Computed values

trigonal K₃CuCr₂O₈ (space group P3̄m1) was studied in PET-OMat-S+D3(BJ) (machine-learned potential), where its lowest optical phonon at the zone centre (negative if imaginary) equals 64.58 cm⁻¹.